Within Eliashberg theory (on r2SCAN's linear response, with PBEsol's spin-orbit correction), Na₅Pb (C2/m, #12) is found to have a Sommerfeld coefficient γ (r2SCAN, SOC-corrected where applicable) of 7.98 mJ/(mol K²), a T_c (anisotropic Eliashberg, r2SCAN, any SOC correction included) of 0.1 K, an electron-phonon coupling strength from r²SCAN with any correction for spin-orbit interaction of 0.41, a superconducting critical temperature T_c (isotropic Migdal–Eliashberg, r2SCAN, with any spin–orbit coupling correction) of 0.1 K, a clean-limit London penetration depth (r2SCAN, with any spin-orbit correction) of 80 nm and a clean-limit coherence length (r2SCAN, with any SOC correction) of 4144 nm.
Within r2SCAN, La₂RuRh₄B₄ (Fmmm, #69) is found to have a volume per atom of 14.2 Å^3/atom.
Within r2SCAN, Sc2PdGe (P21/m) is found to have a ΔH_f of -0.92 eV atom⁻¹.
Within r2SCAN, Be₂GeSiAs₄ (I4̄, #82) is found to have a ΔH_f of -0.27 eV atom⁻¹.
Mn₂Ti₃O₈ (C2/m, #12) was studied in r2SCAN+U (remark: without LO-TO splitting), where its highest Γ-point phonon frequency equals 691 cm^-1.
Within DD-r2SCANH with spin-orbit coupling, Li₂ZrWO₆ (R3, #146) is found to have a calculated bandgap of 5.28 eV.
Y₅ZrN₆ (C2/m, #12) was studied in r2SCAN, quasi-harmonic to first order, where its average linear CTE at 300 K (r2SCAN) equals 7.9 10⁻⁶/K, its average linear thermal expansion coefficient from 300 to 1000 K calculated with r2SCAN equals 8.93 10⁻⁶/K, its average Grüneisen parameter at 300 K (r2SCAN) equals 1.77 and its thermal pressure coefficient αK_T at 300 K calculated with r²SCAN equals 4.27 MPa/K.
Within r2SCAN, Cs₆GaSb₃ (P2₁/m, #11) is found to have a modulus of rigidity of 8 GPa and a Young's modulus of 19 GPa.
Within r2SCAN, the (101) Al₂GeSe surface (I4̄2d, #122) (remark: may be polar) is found to have a surface energy of 0.87 J m-2.
ordered GeTe₀.₈₇₅S₀.₁₂₅ (R3m, #160) was studied in HSE06, where its calculated bandgap equals 0.59 eV.
Within r2SCAN, Ba₃Pd₆In₅ (Immm, #71) is found to have a modulus of rigidity of 17 GPa and a Young's modulus of 46 GPa.
the (122) Mn₃Rh₁₃ surface (Amm2, #38) was studied in r2SCAN, where its surface energy equals 2.30 J m-2.
Within harmonic phonons (r2SCAN+U, with PBEsol+U's Born charges), Ba2CuF6 (Cmce) is found to have a lowest optical phonon frequency at Γ from r2SCAN+U (negative if imaginary) of 34 cm^-1, an ω_max(Γ) (r2SCAN+U, no LO-TO splitting) of 525 cm^-1, a r2SCAN+U frequency of the lowest cell-doubling zone-boundary phonon (imaginary modes listed as negative) of 28 cm^-1, a wavenumber of the largest imaginary mode at the r²SCAN+U level (written as negative, 0 if absent) of 0 cm^-1, a maximum phonon frequency ω_max calculated with r²SCAN+U of 555 cm^-1 and a mean phonon wavenumber at the r²SCAN+U level of 211 cm^-1.
the (103̄) BiSb₃Se₆ surface (P2₁/m, #11) was studied in r2SCAN+rVV10, where its surface energy equals 0.25 J m-2.
BaCaSn (Pnma, #62) (temperature: 300, mass of: Ca, mass: 87.6) was studied in Boltzmann equation in r2SCAN+rVV10, with Ca's mass set to 87.6, where its average lattice thermal conductivity at 300 K (BTE, r2SCAN) with the atomic mass of one element changed equals 1.58 W/(m·K), its lattice thermal conductivity along the most conductive direction at 300 K (BTE, r2SCAN, atomic mass of one element changed) equals 1.84 W/(m·K), its κ_lat along the lowest-conductivity axis (T = 300 K, BTE, r²SCAN, mass of one atomic species changed) equals 1.40 W/(m·K), its lattice thermal conductivity anisotropy κ_max/κ_min at 300 K with one element's mass changed (BTE, r2SCAN) equals 1.31, its κ_lat (avg., isotopically pure, 300 K, r2SCAN-BTE, mass of one element modified) equals 1.60 W/(m·K) and its r²SCAN BTE mode-averaged phonon linewidth normalized by frequency at 300 K with mass substitution on one element equals 1.40 %.
Within the Bethe-Salpeter equation for an X-ray absorption spectrum (on r2SCAN's bands), Sr₁₄Nb₆O₂₉ (P1, #1) is found to have a BSE absorption cross-section at the first O K-edge peak of 1.39 Mb.